Computed values

| Crystal | Symmetry | System | Method | Remark | Result |
|---|---|---|---|---|---|
| Y<sub>2</sub>B<sub>3</sub>C<sub>2</sub> | Cmmm, no. 65 | V<sub>Y</sub><sup>0</sup>, yttrium-rich environment | r2SCAN | - | defect formation energy 4.38 eV |
| MoSbOF<sub>9</sub>(001) surface | P2<sub>1</sub>/c, no. 14 | terminated by a half layer of F over a half layer of F and O, from the bulk band edges | HSE06 | - | ionization energy 11.74 eV |
| Tl<sub>2</sub>PdSe<sub>2</sub>(110) surface | Pbam, no. 55 | terminated by Tl over Se and Tl | r2SCAN+rVV10 | - | tensile surface stress averaged over directions 0.8 N/m |
| Ca<sub>6</sub>GaN<sub>5</sub> | P6<sub>3</sub>/mcm, no. 193 | V<sub>Ca</sub> | r2SCAN with HSE06 band edges | further charges may be stable | transition level above valence band (+4/+3) 0.10 eV; transition level below conduction band (+4/+3) 1.53 eV; transition level above valence band (+3/+2) 0.60 eV; transition level below conduction band (+3/+2) 1.03 eV; transition level above valence band (+2/-2) 1.17 eV; transition level below conduction band (+2/-2) 0.46 eV |
| Ti6Sn2O | P-3m1 | (10-10) surface, ending in TiSn over 2 Ti | r2SCAN | - | work function 4.17 eV |
| BaYCuSe3 | Cmcm | (010) surface, ending in half a plane of Ba over half a plane of Ba and 2 Se, from the bulk band edges | r2SCAN+rVV10 | - | electron affinity 1.04 eV |
| tetragonal Cu2MgS4Ti | I-42m | substitutional praseodymium on the copper site, in the growth that favours it most | r2SCAN with HSE06 band edges | further charges may be stable | formation energy with Fermi level at valence band top (charge +2) 0.87 eV; formation energy with Fermi level at valence band top (charge +1) 2.22 eV; formation energy with Fermi level at valence band top (charge 0) 3.88 eV |
| Li4InAsO6 | C2 | Sn on In's site, in the growth that favours it most | r2SCAN with HSE06 band edges | - | formation energy with Fermi level at valence band top (charge +1) -2.69 eV; formation energy with Fermi level at valence band top (charge -1) 5.24 eV |